{"formula": "tetragonal Nb4CoSi(101) slab", "sg": "P4/mcc", "case": "d_slab = 3.9 Å", "xc": "r2SCAN", "workfunction [eV]": 4.17}
{"formula": "hexagonal titanium monosulfide (TiS)", "sg": "P-6m2", "case": "(11-20) surface, d_slab = 11.3 Å", "xc": "r2SCAN", "workfunction [eV]": 3.47}
{"formula": "L12 Pt3Fe(111) slab", "sg": "Pm-3m", "case": "d_slab = 8.9 Å", "xc": "vdW-DF-cx", "remark": "not the ground state", "workfunction [eV]": 5.44}
{"formula": "PtNiGe2", "sg": "Pmc21", "case": "(010) surface, 17.9 Å film", "xc": "PBE", "workfunction [eV]": 4.69}
{"formula": "ordered TaAs0.5P0.5", "case": "(010)-oriented slab, t_film ≈ 8 Å, surface ∥ parent {100}_tet, Sb replacing the outermost As", "xc": "r²SCAN+SOC", "workfunction [eV]": 4.73}
{"formula": "trigonal Au2CuSn3(10-10) slab", "sg": "P-3m1", "case": "d_slab = 7.4 Å", "xc": "r2SCAN", "workfunction [eV]": 4.32}
{"formula": "ReSi", "sg": "P213", "case": "(001) surface, 9.5 Å film", "xc": "PBE", "workfunction [eV]": 4.70}
{"formula": "CrB-type niobium monoboride(001) slab", "case": "d_slab = 6.3 Å", "xc": "PBE", "workfunction [eV]": 3.56, "lab value": "NbB (Cmcm): work function = 3.58 eV (extrapolated to 0 K from linear high-temperature dependence)"}